First-principles data

compound & space group & lab value & method & result \\
\hline
ThRhSb & P63mc & - & DFT-r2SCAN & mass per unit volume 9.96 g/cm3; cohesive energy E$_c$ 5.66 eV/atom; N(E$_F$) 0.363 per eV per atom \\
CsKI$_2$ & Fm-3m, #225 & - & r2SCAN+rVV10 & mass per unit volume 4.12 g/cm3; E$_{compound}$ − E$_{competing}$ phases 43 meV atom⁻¹; cohesive energy E$_c$ 2.86 eV/atom \\
Zn$_2$P$_2$S$_6$ & C2/m, #12 & density 3.207 g/cm³ (monoclinic, calculated from lattice parameters, X-ray) & r2SCAN+rVV10 & mass per unit volume 3.24 g/cm3; E$_{compound}$ − E$_{competing}$ phases -2 meV atom⁻¹ \\
L21 Cu$_2$TiIn & - & - & DFT-r2SCAN & mass per unit volume 8.08 g/cm3; E$_{compound}$ − E$_{competing}$ phases 3 meV atom⁻¹; cohesive energy E$_c$ 3.87 eV/atom; N(E$_F$) 0.45 per eV per atom \\